r2SCAN+rVV10 predicts that CaInSeBr3 (space group P3m1) has a ΔH_f of -1.54 eV per atom.

r2SCAN+U gives LiUO3 (space group R3c) a ΔH_f of -3.17 eV per atom. Measurements on it find a formation enthalpy of -1522.3 kJ/mol (298.15 K).

r2SCAN meta-GGA gives OsRh (space group P-6m2) a ΔH_f of 0.06 eV per atom.

r2SCAN meta-GGA predicts that Li5OBr3 (space group Immm) has a ΔH_f of -1.80 eV per atom.